DFT results

Ni incorporated on the Al sublattice (NiAl) (5-fold site) in Al3Zn4MgCa2 (space group C222, No. 21) (1 in 9) was studied in DFT-PBEsol, where its lattice constant a equals 5.931 Å, its unit-cell parameter b equals 5.947 Å, its unit-cell parameter c equals 11.03 Å, its mean dopant–neighbour distance over the 5 closest atoms equals 2.399 Å and its volume change per atom equals -1.063 %.
Within DFT (LDA), SnGaY2Ge (space group P21/m, No. 11) is found to have a mean density of states in a window of roughly ±0.4 eV centred on EF of 0.542 states/eV per atom.
Within DFT-HSE06, BiInAuNi3 (11-20) (space group P3m1, No. 156) (8.8 Å film) is found to have a mean density of states in a window of roughly ±0.2 eV centred on EF of 0.418 states/eV per atom.
Within MACE-MPA-0 (machine-learned potential), YZnAl (space group P-62m) is found to have an elastic stiffness coefficient c44 of 59.26 GPa, a frequency of the highest optical mode at Γ in the computed cell of 239.5 cm⁻¹, a Poisson's ratio νH in the Hill approximation of 0.254, a longitudinal wave velocity of the polycrystalline aggregate of 5.116 km/s, a polycrystalline shear wave velocity of 2.937 km/s and a θD from the mean sound velocity of 355.5 K.
PtFe3 (space group Pm-3n, No. 223) was studied in DFT-r2SCAN, where its lattice constant a equals 4.724 Å.
Within PET-MAD-S 1.6 (machine-learned potential), Pt3W (space group P63/mmc, No. 194) is found to have an average volume per atom of 15.4 Å^3/atom.
Within r2SCAN+D3(BJ), MoWSnSeS5 (space group Cm, No. 8) is found to have an average distance from S to its 2 nearest neighbors of 2.442 Å and an average distance from Se to its 2 nearest neighbors of 2.631 Å.
A neutral Nb vacancy (VNb) in ordered TiTa0.5Nb0.5C2 (space group Pmmm, No. 47) (32-atom cell, from the pure elements) was studied in r2SCAN+SOC (remark: doubtful: it includes the strain energy of another functional's geometry), where its ΔEf equals 6.46 eV.
TlCl2Br (space group Cm, No. 8) was studied in DFT (LDA) (remark: doubtful), where its hole conductivity effective mass (directional harmonic mean) equals 1.988 m_0.
The (100) surface of K2MgSnTe4 (space group I-42m) (8.6 Å film) was studied in DFT-PBEsol, where its computed smallest direct gap equals 1.502 eV.
Ga4AlZn3 (space group R-3m, No. 166) was studied in r2SCAN+D3(BJ), where its mean density of states in a window of roughly ±0.4 eV centred on EF equals 0.319 states/eV per atom.
A neutral Cs vacancy (VCs) in MgLiCsS2 (space group I-4m2, No. 119) (25-atom cell) was studied in r2SCAN+D4, where its computed largest energy gap near the Fermi level equals 4.005 eV and its computed energy separation between the highest filled and lowest empty states equals 0.000 eV.
Al2Ga6N7P (space group P3m1, No. 156) was studied in r2SCAN+SOC, where its ΔEf equals -0.72 eV atom⁻¹.
Within DFT-HSE06, Cu substituting for Mg in Ca2MgSi2O7 (space group P-421m) (1 in 4) is found to have a ΔE_sub of 4.58 eV.
Within DFT (LDA), Al6WTa (space group Cmmm, No. 65) is found to have a mean density of states in a window of roughly ±0.4 eV centred on EF of 0.393 states/eV per atom.
A 2D sheet of Ni5AsTe2 (space group I4/mmm, No. 139) (3 layers) was studied in r2SCAN+D3(BJ), where its mean nearest-neighbor separation equals 2.462 Å, its thickness between the outermost atoms equals 25.23 Å and its average spacing between adjacent layers equals 9.338 Å.
Within DFT-PBEsol, GaTi2C (11-20) (space group R3m, No. 160) (7.6 Å film) is found to have an electron work function of 3.06 eV.
Within DFT-r2SCAN, Pt incorporated on the Co sublattice (PtCo) (next to 9 Co and 3 Mo) in Co5Mo (space group P-62m, No. 189) (1 in 30) (remark: doubtful) is found to have a mean density of states in a window of roughly ±0.4 eV centred on EF of 0.998 states/eV per atom, a near-EF spin polarization of -35.01 % and a maximum local spin moment of 1.656 Bohr magnetons.
Within DFT (LDA), CuTa3 (space group Pm-3n, No. 223) is found to have a mean density of states in a window of roughly ±0.4 eV centred on EF of 1.126 states/eV per atom.
Pt8Ti (1 0 0) (space group I4/mmm, No. 139) (16.6 Å film) was studied in DFT-HSE06, where its mean density of states in a window of roughly ±0.2 eV centred on EF equals 0.747 states/eV per atom.
Within DFT-PBEsol, Pb incorporated on the In sublattice (PbIn) in InAgGeS4 (space group I-4, No. 82) (1 in 5) is found to have a computed largest energy gap near the Fermi level of 0.787 eV and a computed energy separation between the highest filled and lowest empty states of 0.000 eV.
Al incorporated on the Ga sublattice (AlGa) in Ga3IrY2 (space group P63/mmc, No. 194) (1 in 18) was studied in PET-MAD-S 1.6 (machine-learned potential), where its ΔE_sub equals -0.11 eV.
Within DFT (LDA), SbVO4 (space group I41md, No. 109) (remark: doubtful: the moment doesn't fit the electron count, so bands are partly filled on this k-mesh) is found to have a maximum local spin moment of 1.974 Bohr magnetons.
Within DFT-PBEsol, AlAuHf (11-20) (space group P-6m2, No. 187) (11.0 Å film) is found to have an electron work function of 4.57 eV.